Calculated properties

* Ta4SiC2As (P-6m2): DFT (r2SCAN) reflectance (450 nm) 49 %, reflectance (550 nm) 54 %, reflectance (633 nm) 58 %, reflectance (650 nm) 57 %
* C4H7ClN2Na2O4S (Imma): r2SCAN+rVV10 nearest neighbours (H–Cl) 2.21 Å, nearest neighbours (Na–O) 2.35 Å